Calculated properties

| Formula | Space group | System | Theory | Remark | Result |
|---|---|---|---|---|---|
| ordered Ga0.2Al0.8Sb0.6As0.4 | R3m, No. 160 | - | r2SCAN | - | volume 26.8 Å³/atom |
| Pb3SnS4 | P4/mmm, No. 123 | - | vdW-DF | - | calculated band gap 0.45 eV |
| Pb3CdS2Se2 | R3m | - | HISS | - | calculated band gap 1.16 eV |
| Y6MoO12 | R-3 | - | PBEsol | - | formation energy -3.36 eV/atom |
| CaAgIn2 | R3m, No. 160 | - | PBEsol | - | resistivity times mean free path, ρλ (mean over directions) 15.28 10⁻¹⁶ Ω m²; resistivity times mean free path, ρλ (in the basal plane) 14.52 10⁻¹⁶ Ω m²; resistivity times mean free path, ρλ (along c) 17.05 10⁻¹⁶ Ω m²; Poisson's ratio (Hill average) 0.313; longitudinal speed of sound in a polycrystal 3.400 km/s; transverse speed of sound in a polycrystal 1.773 km/s |
| Sc4TiO4 | I4/m, No. 87 | - | MS2 | doubtful: it includes the strain energy of another functional's geometry | formation energy -2.66 eV/atom |
| Rb2KTcO4 | I-4, No. 82 | - | LDA | - | mean electron effective mass 1.51 m_e |
| YNiHgGe2 | I-4m2, No. 119 | - | SCAN | - | density of states within about 0.2 eV of the Fermi level 0.247 states/eV per atom |
| MoSe2 | R-3m, No. 166 | - | rVV10 | - | density of states within about 0.2 eV of the Fermi level 0.358 states/eV per atom; mean Fermi velocity 3.489 10⁵ m/s |
| ordered BaSe0.8Te0.2 | I4/m, No. 87 | cell parameters taken from Sr5Se4Te | HSE06 | - | lowest optical phonon at the zone centre (negative if imaginary) 47.36 cm⁻¹ |
| InGa6P5As2 | R3m, No. 160 | - | r2SCAN | - | lattice constant a 3.937 Å; lattice constant c 67.88 Å; density 4.581 g/cm³; mean distance to the nearest neighbour 2.391 Å |
| Rb2CsKAg4S4 | C2/m | - | CHGNet 0.3.0 (machine-learned potential) | - | volume 28.9 Å³/atom |
| CaSrMgMoO6 | F-43m, No. 216 | - | r2SCANh | - | calculated smallest direct gap 3.297 eV |
| NaAgLiSb | P63mc | - | WC | without LO-TO splitting | highest zone-center phonon frequency 354 cm-1 |
| Ta3P5 | Cmcm, No. 63 | +1.5% (010) biaxial strain | HISS+SOC | - | volume 18.8 Å³/atom |
| CaRuO4 | I41/a, No. 88 | - | HSE06 | without LO-TO splitting | highest zone-center phonon frequency 874 cm-1 |
| Al3Ge | Fm-3m, No. 225 | - | HSE06 | - | volume 17.4 Å³/atom |
| Mo5Pt | Cmmm, No. 65 | - | r2SCAN | without LO-TO splitting | highest zone-center phonon frequency 237 cm-1 |
| YMo2B6 | P6/mmm, No. 191 | - | r2SCAN+rVV10 | - | volume 9.6 Å³/atom |
| MgPb3Sn2Te6 | P3m1, No. 156 | - | HSE06 | doubtful | mean electron effective mass 0.17 m_e |
| Pd3AgCu2 | P4/mmm, No. 123 | - | HSE06 | - | volume 14.5 Å³/atom |
| Ge9C | R3m | +0.8% uniaxial strain along [0001] | HSE06 | - | calculated band gap 0.00 eV |
| Ni2SiO4 | Fd-3m | -1.5% biaxial strain in the (111) plane | PBEsol+DMFT | - | largest lasting moment of a d shell in the paramagnet 1.874 μB; largest instantaneous moment of a d shell 1.907 μB |
| LiCu2BiS4 | I-42m | - | r2SCAN+SOC | - | density of states within about 0.4 eV of the Fermi level 0.512 states/eV per atom; energy of mixing from Cu3BiS4 and Li3BiS4 in the I-42m structure 10.10 meV/atom |